Calculations on Ti6MoFe (Fmmm) with r2SCAN yield a volume of 15.8 Å³/atom.

With revPBE0, we obtain for a neutral O vacancy (site 1 of 3) in Mg5ZnO6 (P-3m1) (48-atom cell) (remark: doubtful) a calculated widest gap near the Fermi level of 2.925 eV.

With BEEF-vdW, we obtain for Nb3Mo4 (R3m) a density of states within about 0.4 eV of the Fermi level of 0.588 states/eV per atom.

With HSE06, we obtain for Ag2SnSTe2 (Cmc21, no. 36) a calculated band gap of 0.64 eV.